Computed values

orthorhombic SnAuBa (#44) was studied in r2SCAN, where its average QTAIM charge of Ba equals 1.27 e, its average QTAIM charge of Au equals -1.00 e and its average QTAIM charge of Sn equals -0.28 e.
Within r2SCAN+rVV10, trigonal W₃Te₂Se₂S₂ (#156) is found to have an average QTAIM charge of W of 1.11 e, an average QTAIM charge of Te of -0.31 e, an average QTAIM charge of Se of -0.59 e and an average QTAIM charge of S of -0.77 e.
Ti5SnSi2 (I4/mcm) was studied in r2SCAN, where its average QTAIM charge of Ti equals 1.07 e, its average QTAIM charge of Sn equals -1.86 e and its average QTAIM charge of Si equals -1.74 e.
Within r2SCAN+rVV10, AgHfCl6 (C2/m) is found to have an average QTAIM charge of Ag of 0.83 e, an average QTAIM charge of Hf of 2.49 e and an average QTAIM charge of Cl of -0.55 e.
cubic ZnCuPt₂ (#225) was studied in r2SCAN, where its average QTAIM charge of Pt equals -0.54 e, its average QTAIM charge of Cu equals 0.38 e and its average QTAIM charge of Zn equals 0.69 e.
cubic AlCoFeTi (#216) was studied in r2SCAN, where its average QTAIM charge of Ti equals 1.37 e, its average QTAIM charge of Fe equals -1.46 e, its average QTAIM charge of Co equals -1.74 e and its average QTAIM charge of Al equals 1.83 e.
Within r2SCAN+rVV10, orthorhombic C₈H₄CuN₂O₄ (#62) is found to have an average QTAIM charge of Cu of 1.17 e, an average QTAIM charge of C of 0.73 e, an average QTAIM charge of O of -1.23 e, an average QTAIM charge of N of -1.30 e and an average QTAIM charge of H of 0.14 e.
Within r2SCAN+rVV10, triclinic C₁₀H₂₂MgN₄O₁₆P₄ (#2) is found to have an average QTAIM charge of N of -1.35 e, an average QTAIM charge of H of 0.41 e, an average QTAIM charge of Mg of 1.79 e, an average QTAIM charge of C of 0.33 e, an average QTAIM charge of P of 3.62 e and an average QTAIM charge of O of -1.45 e.
C12H14N4O4Zn (C2/c) was studied in r2SCAN+rVV10, where its average QTAIM charge of Zn equals 1.39 e, its average QTAIM charge of C equals 0.66 e, its average QTAIM charge of O equals -1.26 e, its average QTAIM charge of N equals -1.33 e and its average QTAIM charge of H equals 0.08 e.
Within r2SCAN, hexagonal Hf₂Sc₃Sb₃ (#193) is found to have an average QTAIM charge of Sc of 1.32 e, an average QTAIM charge of Hf of 0.91 e and an average QTAIM charge of Sb of -1.93 e.
tetragonal InRhSr₂Ba (#123) was studied in r2SCAN, where its average QTAIM charge of Ba equals 0.71 e, its average QTAIM charge of Sr equals 1.08 e, its average QTAIM charge of Rh equals -1.76 e and its average QTAIM charge of In equals -0.92 e.
Within r2SCAN, Pd5Cu6Zn (Immm) is found to have an average QTAIM charge of Pd of -0.32 e, an average QTAIM charge of Cu of 0.19 e and an average QTAIM charge of Zn of 0.42 e.
rhombohedral Zn₇Mg₂La₃ (#166) was studied in r2SCAN, where its average QTAIM charge of La equals 1.18 e, its average QTAIM charge of Mg equals 1.40 e and its average QTAIM charge of Zn equals -0.91 e.
Within r2SCAN, monoclinic Ir₈La₄P₇ (#11) is found to have an average QTAIM charge of La of 1.61 e, an average QTAIM charge of Ir of -0.57 e and an average QTAIM charge of P of -0.26 e.
Within r2SCAN, Sr2Pd3Ge4Si (P-4m2) is found to have an average QTAIM charge of Sr of 1.40 e, an average QTAIM charge of Pd of -0.74 e, an average QTAIM charge of Ge of -0.11 e and an average QTAIM charge of Si of -0.13 e.
Within r2SCAN, lacunar spinel V₄AlS₈ (#216) is found to have an average QTAIM charge of Al of 2.33 e, an average QTAIM charge of V of 1.50 e and an average QTAIM charge of S of -1.04 e.